Al2O3-capped fcc Al(111) with a thin, melt-quenched cap, layer of 50 atoms per nm², mean of 2 samples, 111 Å² surface cell by r2SCAN (remark: a learned potential made the layer) => mean Al-Al bond length between added atoms and the substrate 2.67 Å, mean Al-O bond length between added atoms and the substrate 1.84 Å
L12 Al3Lu(111) under a thin melt-quenched Al2O3 layer, layer of 50 atoms per nm², mean of 2 samples, 120 Å² surface cell by r2SCAN (remark: a learned potential made the layer) => mean Al-Al bond length between added atoms and the substrate 2.75 Å, mean Al-O bond length between added atoms and the substrate 1.89 Å, mean Lu-Al bond length between added atoms and the substrate 3.09 Å, mean Lu-O bond length between added atoms and the substrate 2.23 Å